{"compound": "Si", "system": "substitutional sulfur dopant complexed with hydrogen in an interstitial position (S_Si–Hᵢ), charge 0, spin 1/2, about C3v symmetry, nucleus: Si with 1 S at 2.33 Å and 3 Si at 2.34 to 2.35 Å, with the most spin, mean of 3 alike", "method": "r²SCAN on HSE06 geometries", "remark": "the cell is far too small for this state", "net spin within the atom's Voronoi cell [electrons]": 0.086}
{"compound": "InP", "system": "silicon dopant on an indium site complexed with the indium vacancy (Si_In–V_In), charge -1, spin 1/2, about C1 symmetry, nucleus: In with 4 P at 2.54 to 2.61 Å, 2.55 Å from the atom with the most spin", "method": "HSE", "net spin within the atom's Voronoi cell [electrons]": 0.005, "atomic s spin population ρs (PAW sphere) [electrons]": -0.004, "p contribution to the site's PAW-sphere spin magnetisation [electrons]": -0.004, "Nd↑ − Nd↓ in the atom's PAW sphere [electrons]": 0.009}